| Compound | Space group | System | Method | Remark | Result |
|---|---|---|---|---|---|
| gaseous InCl3(AsH3) | - | name: (arsine)trichloroindium | binary-encounter-Bethe (BEB) theory on Hartree-Fock orbitals with an ωB97M-V threshold | not checked against measurements | ionization rate constant Kiz for Maxwellian electrons at Te = 2 eV 2.9e-16 m³/s; ionization rate constant Kiz for Maxwellian electrons at Te = 3 eV 3e-15 m³/s; ionization rate constant Kiz for Maxwellian electrons at Te = 5 eV 2.2e-14 m³/s; ionization rate constant Kiz for Maxwellian electrons at Te = 10 eV 1.2e-13 m³/s |
| molecular O2 interstitial defect in amorphous InZnO (In/Zn = 1/2) | - | at a site beside a void where it rests at charge 0 as a triplet O2 molecule, with O bonded to In at 2.38 Å, and O bonded to In at 2.57 Å | DD-PBE0 | a learned potential made the glass; not checked against measurements, and a related check on crystals missed; one site in one model | effective correlation energy U 0.96 eV |
| reaction CH2NC* → CH2* + CN* on Si-terminated MnP-type RhSi(011) (axes b < a < c) | - | - | optB88-vdW//rev-vdW-DF2 | not checked against measurements | reaction energy for separately adsorbed reactants and products 0.09 eV |
| Al3Hf | I4/mmm | Hf on Al's site, site of multiplicity 4 and symmetry -4m2, D022 structure | RPBE + dilute-defect thermodynamics | not checked against measurements | E_f^eff (300 °C, stoichiometric) 1.34 eV; E_f^eff (300 °C, 0.2 at.% excess Al) 3.29 eV; E_f^eff (300 °C, 0.2 at.% excess Hf) 0.36 eV |
| amorphous In-Ga oxide (In:Ga = 3:1) | - | In atom (bonded to 6 O at 2.10 to 2.41 Å) (the higher in coupling of 2 such), defect-free, quenched sample 4 | r²SCAN | such values missed their lab check, which had only other elements; a learned potential made the glass | quadrupole coupling constant C_Q of ¹¹⁵In 159 MHz; asymmetry parameter of the nuclear quadrupole interaction 0.69 |
| reaction W(Cp)* + H* → W* + CpH* on W(110) | - | - | harmonic transition-state theory on optB88-vdW//rev-vdW-DF2 | the same calculation in rev-vdW-DF2 missed its lab check on barriers; the saddle is only one stage's, and another may be higher; DFT didn't follow the whole path | log10 of the site-normalized forward rate constant in s⁻¹ at unit coverages, 200 °C -5.5; log10 of the site-normalized forward rate constant in s⁻¹ at unit coverages, 300 °C -2.5; log10 of the site-normalized forward rate constant in s⁻¹ at unit coverages, 400 °C -0.3; lg(k_rev/s⁻¹) at 300 °C, site-normalised, unit coverages 4.8 |
| MnP-type PtSi(010) roughened by a half-monolayer strip of its own atoms between two straight steps | - | inter-step distance around 11.9 Å, slab cross-section 134 Å² | LAK + Boltzmann transport | the same calculation in r2SCAN missed its lab check on pure metals | diffusivity of surface scattering, 1 - p (0 if perfectly specular) 0.684; (ρ_film − ρ0)·t/2 for a thick film with two identical surfaces, averaged over current directions 19.59 μΩ cm nm; single-surface contribution to Δρ·d in a thick film with [100] current parallel to the steps 15.91 μΩ cm nm; size-effect resistivity increase × thickness for one surface (thick film, J ∥ [001], J ⊥ steps) 23.27 μΩ cm nm |
| a free-standing (001) film of 6 cation layers cut from polar orthorhombic (Pca21) ZrO2 | - | polar axis c, with 3 H2O taken up on each face and 1 × (H⁺ taken off on the positive face and H⁺ added on the negative face) per 27 Å² cell | r²SCAN+rVV10 | not checked against measurements | out-of-plane distance between metal-ion layers 1 and 2, numbered from the positively poled face 2.536 Å; out-of-plane distance between metal-ion layers 2 and 3, numbered from the positively poled face 2.529 Å; out-of-plane distance between metal-ion layers 3 and 4, numbered from the positively poled face 2.538 Å; out-of-plane distance between metal-ion layers 4 and 5, numbered from the positively poled face 2.545 Å; out-of-plane distance between metal-ion layers 5 and 6, numbered from the positively poled face 2.521 Å |
| TiN(111) with a full layer of O in place of the next N layer, with adsorbed ClF3 | - | intact molecule, surface coverage 1.08 nm^-2 | rev-vdW-DF2 | not checked against measurements; an idealized termination; at best metastable, as a reacted form is lower in r2SCAN+rVV10 | binding energy to the surface (negative if bound) -0.32 eV |
| a free-standing (100) film of 6 cation layers cut from brookite (Pbca) TiO2 | - | indexed on a 9.2 × 5.4 × 5.1 Å cell, with 1 HCl taken up on each face per 28 Å² cell | r²SCAN+rVV10 | not checked against measurements; sensitive to the arrangement of H | absolute value of the vacuum-level discontinuity across the film 0.01 eV; ionisation energy minus that of the adsorbate-free film (taken from the bulk valence band edge, mean of both sides) 0.47 eV |
| low-density amorphous InGaZnO4 (5.53 g/cm³) | - | Zn atom (bonded to 3 O and 1 H; to 5 O without the defect; 1.69 Å from the defect) at an O vacancy holding one H (charge -1; as H on metal; the missing O was bonded to 1 Ga and 3 Zn; nearest metals Zn at 2.0 Å, Ga at 2.2 Å, Zn at 2.5 Å, Zn at 2.5 Å and Zn at 2.7 Å) | r²SCAN | not checked against measurements; a learned potential made the glass; it may ionize in a larger cell; metals trap two of the electrons, and in HSE06 such forms are almost never as stable as charge +1; without the cell's charged background, about 0.2 eV higher per unit of positive charge; with the core hole its sign may differ | initial-state chemical shift of the Zn 1s binding energy from its mean in the defect-free film 0.59 eV; initial-state Zn 1s core-level binding energy shift relative to the same atom in the defect-free structure 0.45 eV |
| dissociation of adsorbed CH3N(C)CH2CH2N(CH)CH3 into adsorbed CH3N(C)CH2CH2N(C)CH3 and H on the Al/Co-terminated CoAl(110) surface | - | - | rev-vdW-DF2 | this method missed its lab check; no saddle was found on the path | ΔE_max of the proposed path vs. adsorbed reactant 0.01 eV |
| heavily boron-doped 3C-SiC (F-43m) with 1.56% carbon-site substitution (7.6×10²⁰ cm⁻³) | - | neutral dopants in a periodic supercell, undoped r2SCAN lattice parameters, without SOC | TASK on r²SCAN geometries | not checked against measurements; its carriers are neither clearly free nor bound; the valence band edge is ill-defined | energy shift on doping of the lowest component of the split valence band maximum in the minority-spin channel -0.187 eV; minority-spin spectral weight carried by the lowest level arising from the splitting of the valence band maximum (VBM) 51 %; doping-induced valence-band-edge shift ΔEv for the second-lowest split component (minority spin) 0.357 eV; minority-spin spectral weight of the second-lowest level of the split valence band edge 48 % |
| B substituting for one Al atom at a depth of 2.3 Å in Al-terminated θ-CuAl2(001) | - | structural relaxation displaces boron from the site | r²SCAN+rVV10 on rescaled rev-vdW-DF2 geometries | the same calculation in rev-vdW-DF2 missed its lab check on pure metals; metastable, as a structure with a displaced host atom lies lower; reference state: run without spin, though it may be magnetic | segregation energy relative to the equivalent site 4.7 Å below the surface (negative if this site is favored) 0.15 eV |
| aqueous half-reaction [Cu(OH)3(H2O)]⁻ + H⁺ + e⁻ ⇌ [Cu(OH)2]⁻ + 2 H2O | - | - | ωB97M-V/C-PCM//B3LYP-D4 with no outer waters | the same calculation in ωB97M-V/SMD missed its lab check | standard reduction potential vs. SHE 1.15 V |
| amorphous In-Ga-Zn-O (In:Ga:Zn = 4:2:3) | - | O atom (bonded to 3 In and 1 Zn at 1.95 to 2.34 Å), non-defective cell, melt-quench realization 3 | r²SCAN with semicore states | such values missed their lab check; a learned potential made the glass | ¹⁷O quadrupole coupling C_Q (eQV_zz/h) 2.75 MHz |
| an isolated pair of neutral Sc and Rb atoms | - | lowest electronic state found, head-on collision, by centre-of-mass energy | scalar-relativistic Hartree-Fock | not checked against measurements | r_min at 1 eV 2.975 Å; r_min at 3 eV 2.339 Å; r_min at 10 eV 1.826 Å; r_min at 30 eV 1.461 Å; r_min at 100 eV 1.096 Å; r_min at 300 eV 0.820 Å |
| wurtzite Al0.67Sc0.33N doped with 2.08% Y on the cation sites | - | fully relaxed Al31Sc16YN48 supercell, one special quasi-random structure | r²SCAN+rVV10 | this method missed its lab check | thickness-extensional coupling factor squared, k_t² 21.6 % |
| polar o-phase of Hf0.75Zr0.25O2 (Pca2₁) | - | cell relaxed to zero stress, single Hf24Zr8O64 SQS, all units switched together via the tetragonal structure | r²SCAN+rVV10 | - | transition-state cell volume normalized per cation site 33.32 Å3; calculated band gap Eg (at the transition state) 5.0 eV |
| the second transition state in the aqueous cleavage of the Si-O bond of SiF3-OGe(OH)3 (a cluster model of SiGe's oxide) by F⁻ | - | 3 further explicit waters, etchant at 1 mol/L, associative path; at this point: Si-O forms | B3LYP-D4/C-PCM | - | internuclear distance of the scissile Si–O bond to the leaving group 1.695 Å; absolute value of the imaginary frequency 68 1/cm; interatomic distance r(Si-O) for the developing bond 2.748 Å; bond angle between the attacking and departing groups 76 deg |
| gaseous Zr(CH2tBu)Cl3 | - | name: trichloro(neopentyl)zirconium | PBE0-D3(BJ)//ωB97X-D3(BJ) | not checked against measurements | vertical ionisation energy (VIE) 9.39 eV; adiabatic IE with rearrangement upon ionization 8.53 eV; VEA 0.71 eV; adiabatic EA 1.20 eV; vertical detachment energy (VDE) of the anion 1.73 eV |
| gas-phase reaction Mg(NMe2)2 → MgH(NMe2) + MeN=CH2 | - | - | r²SCAN-D4//PBE0-D3(BJ) | not checked against measurements | reaction enthalpy change, ΔH_rxn (298 K) 135.4 kJ mol⁻¹ |
| an isolated pair of neutral P and Pb atoms | - | lowest electronic state found, head-on collision, by centre-of-mass energy | scalar-relativistic r²SCAN | not checked against measurements; lacks spin-orbit coupling, which matters here | r_min at 1 eV 1.846 Å; r_min at 3 eV 1.763 Å; r_min at 10 eV 1.595 Å; r_min at 30 eV 1.371 Å; r_min at 100 eV 1.087 Å |
| gas-phase reaction Sn(Me-amd)2 + H2O → Sn(OH)(Me-amd) + HMe-amd | - | Me-amd: N,N'-dimethylacetamidinato | transition-state theory on r²SCAN-D4//PBE0-D3(BJ) | not checked against measurements; the saddle lies below the separated products; the reactants first form a complex; the barrier from the reactants' complex may be much higher | log10 of the rate per molecule in s⁻¹ at a co-reactant partial pressure of 100 Pa and 200 °C 4.7; log10 of the rate per molecule in s⁻¹ at a co-reactant partial pressure of 100 Pa and 300 °C 4.1; log10 of the rate per molecule in s⁻¹ at a co-reactant partial pressure of 100 Pa and 400 °C 3.8 |